Computed values

DFT (LDA) predicts that CdCuV2O7 in #5 has a density of 4.885 g/cc and an interaxial angle β in the conventional cell of 100.2 °.